First-principles data

| compound | case | theory | remark | result |
|---|---|---|---|---|
| reaction Cu(dmap)2* → Cu(dmap)* + dmap* on Al-terminated θ-CuAl2(001) precovered with 3.8 CH3 per nm² | 1.83 nm² cell, dmap: 1-dimethylamino-2-propoxide | harmonic transition-state theory on RPBE//rev-vdW-DF2 | the surface itself rearranges; the layer rearranges into a higher form than its reference, and a lower one may exist; the saddle has no imaginary mode on a rigid slab; the search may have missed a lower arrangement of the layer; may be too fast, as any rise to the separated fragments isn't counted | log10(kf/s⁻¹) at 200 °C 12.2; log10(kf/s⁻¹) at 300 °C 12.2; log10(kf/s⁻¹) at 400 °C 12.3 |
| surface dissociation step CH2CHCHCCCH2* + * → CH2CCCHCHCH* + H* on Al/Ir-terminated IrAl(110) | - | harmonic transition-state theory on optB88-vdW//rev-vdW-DF2 | the same calculation in rev-vdW-DF2 missed its lab check on barriers | log10(kf/s⁻¹) at 200 °C 6.4; log10(kf/s⁻¹) at 300 °C 7.6; log10(kf/s⁻¹) at 400 °C 8.5; 300 °C reverse rate constant per site at unit coverages, log10(k/s⁻¹) 5.2; log10 of the reaction probability per incident gas molecule at 300 °C 0.0 |
| splitting of Mo(PF3)2* into Mo(PF3)* and PF3* on the tetragonal MoSi2(112) surface with silicon as the outermost layer | - | harmonic transition-state theory on rev-vdW-DF2 | this method missed its lab check on barriers | log10(kf/s⁻¹) at 200 °C -0.6; log10(kf/s⁻¹) at 300 °C 1.8; log10(kf/s⁻¹) at 400 °C 3.6; 300 °C reverse rate constant per site at unit coverages, log10(k/s⁻¹) 13.1 |
| the reaction CH3C(CH2)CHC(CH3)CH2O* + O* → CH3C(CH)CHC(CH3)CH2O* + OH* on Ru(10-11) | - | harmonic transition-state theory on r2SCAN+rVV10//rev-vdW-DF2 | the same calculation in rev-vdW-DF2 missed its lab check on barriers | log10 of the forward reaction rate per site in s⁻¹ at unit coverages and 200 °C -0.5; log10 of the forward reaction rate per site in s⁻¹ at unit coverages and 300 °C 1.9; log10 of the forward reaction rate per site in s⁻¹ at unit coverages and 400 °C 3.6; 300 °C reverse rate constant per site at unit coverages, log10(k/s⁻¹) 1.7 |
| CCHCHCHCHC_ad → 2 CHCHC_ad on Ir(111) | - | harmonic transition-state theory on r2SCAN+rVV10//rev-vdW-DF2 | the same calculation in rev-vdW-DF2 missed its lab check on barriers | log10(kf/s⁻¹) at 200 °C -3.6; log10(kf/s⁻¹) at 300 °C -0.6; log10(kf/s⁻¹) at 400 °C 1.6; 300 °C reverse rate constant per site at unit coverages, log10(k/s⁻¹) 2.2 |
| Ti(NH3)I4* → TiI4* + NH3* on N/Ti-terminated TiN(100) | - | harmonic transition-state theory on RPBE//rev-vdW-DF2 | no saddle, and the path may rise further | log10(kf/s⁻¹) at 200 °C 2.7; log10(kf/s⁻¹) at 300 °C 4.8; log10(kf/s⁻¹) at 400 °C 6.3 |
| ring-opening step cyclo[CCCHCHCH]* → CCHCHCHC* on Al/Ni-terminated NiAl(110) | - | harmonic transition-state theory on r2SCAN+rVV10//rev-vdW-DF2 | the same calculation in rev-vdW-DF2 missed its lab check on barriers | log10(kf/s⁻¹) at 200 °C 5.3; log10(kf/s⁻¹) at 300 °C 6.7; log10(kf/s⁻¹) at 400 °C 7.6; log₁₀ of the backward rate constant kb (s⁻¹) at 300 °C 4.9 |
| C6* (chain) → CCCCC* + C* on Al-terminated RuAl(100) | chain-C6: a chain of bare carbon atoms | harmonic transition-state theory on rev-vdW-DF2 | this method missed its lab check on barriers | log10(kf/s⁻¹) at 200 °C -5.0; log10(kf/s⁻¹) at 300 °C -2.0; log10(kf/s⁻¹) at 400 °C 0.1; 300 °C reverse rate constant per site at unit coverages, log10(k/s⁻¹) 2.2 |
| the reaction WOCl* → WCl* + O* on Si-terminated tetragonal WSi2(112) | - | harmonic transition-state theory on r2SCAN+rVV10//rev-vdW-DF2 | the same calculation in rev-vdW-DF2 missed its lab check on barriers; a much lower path may exist | log10(kf/s⁻¹) at 200 °C -2.3; log10(kf/s⁻¹) at 300 °C 0.4; log10(kf/s⁻¹) at 400 °C 2.3 |
| surface dissociation step CHNH* + * → HCN* + H* on Hf/N-terminated HfN(100) | - | harmonic transition-state theory on RPBE//rev-vdW-DF2 | the program warned about an electronic state | log10(kf/s⁻¹) at 200 °C -0.8; log10(kf/s⁻¹) at 300 °C 1.6; log10(kf/s⁻¹) at 400 °C 3.4; 300 °C reverse rate constant per site at unit coverages, log10(k/s⁻¹) 0.3 |
| reaction RhCp(CO)2* → RhCp(CO)* + CO* on Rh(111) precovered with 5.1 H per nm² | slab area 1.57 × 10⁻¹⁴ cm² per cell | harmonic transition-state theory on optB88-vdW//rev-vdW-DF2 | the same calculation in rev-vdW-DF2 missed its lab check on clean surfaces' barriers; may be too fast, as any rise to the separated fragments isn't counted | log10(kf/s⁻¹) at 200 °C 11.9; log10(kf/s⁻¹) at 300 °C 12.0; log10(kf/s⁻¹) at 400 °C 12.1; common logarithm of the reaction probability per surface collision from the gas phase at 300 °C, layer blocking not included 0.0 |
| *CCCCHO + *O → *CCCCO + *OH on Mo(110) | - | harmonic transition-state theory on optB88-vdW//rev-vdW-DF2 | the same calculation in rev-vdW-DF2 missed its lab check on barriers | log10 of the forward reaction rate per site in s⁻¹ at unit coverages and 200 °C -8.0; log10 of the forward reaction rate per site in s⁻¹ at unit coverages and 300 °C -4.3; log10 of the forward reaction rate per site in s⁻¹ at unit coverages and 400 °C -1.7; 300 °C reverse rate constant per site at unit coverages, log10(k/s⁻¹) 7.9 |